At the r2SCAN meta-GGA level, Pd<sub>8</sub>Mn<sub>2</sub>Ta in C2/m, No. 12 shows a DOS(E<sub>F</sub>) of 0.48 per eV per atom.